Calculations on PtNi3Y2Si4 (P-4m2) with r²SCAN yield a formation enthalpy of -0.95 eV/atom.